Compound & Case & Theory & Remark & Arrhenius activation energy of molecular desorption at 250 °C [eV] & Decadic logarithm of the molecular desorption rate constant in s⁻¹ at 150 °C & Decadic logarithm of the molecular desorption rate constant in s⁻¹ at 250 °C & Decadic logarithm of the molecular desorption rate constant in s⁻¹ at 350 °C \\
\hline
a-HfO$_2$ with a surface OH coverage of 6.7 per nm² & tetrakis(dimethylamido)hafnium adsorbed on a full inhibitor layer of 1-hexyne (bound by BuCCH + OH* → C6H9* + H2O; 5.0 per nm²), less one molecule per cell,, in-plane cell area 1.19 nm² & transition-state theory on ωB97M-V//r²SCAN+rVV10 & not checked against measurements; one patch of a glass that a learned potential made; with estimated vibrations & 0.89 & 8.5 & 10.5 & 11.9 \\